Calculated properties

Task: estimate the r2SCAN result for an O atom (bonded to 4 In; 3.57 Å from the defect) at interstitial H (charge -1; as a hydroxyl; nearest metals In at 2.6 Å, In at 2.7 Å, In at 2.9 Å, Ga at 3.1 Å and In at 3.3 Å) in amorphous InGaZnO4 of low density (5.53 g/cm³) (remark: such values missed their lab check; a learned potential made the glass; metals trap two of the electrons, and in HSE06 such forms are almost never as stable as charge +1).
Answer: quadrupole coupling C_Q of ¹⁷O 3.78 MHz and field-gradient asymmetry η 0.41

Q: What does LAK on r2SCAN geometries give for an O atom (bonded to 1 In, 1 Ga and 2 Zn; 3.26 Å from the defect) at an O vacancy (charge 0; the missing O was bonded to 2 In and 2 Zn; nearest metals Zn at 1.6 Å, In at 1.9 Å, In at 2.2 Å, Zn at 2.4 Å and In at 3.5 Å) in a-InGaZnO (In:Ga:Zn = 2:1:1) (remark: such values missed their lab check; a learned potential made the glass)?
A: The quadrupole coupling C_Q of ¹⁷O is -1.35 MHz.

Task: estimate the r2SCAN result for an O atom (bonded to 3 Ga at 1.85 to 1.98 Å) in amorphous Ga2O3 (defect-free, quenched sample 1) (remark: such values missed their lab check; a learned potential made the glass).
Answer: quadrupole coupling C_Q of ¹⁷O -4.74 MHz and field-gradient asymmetry η 0.72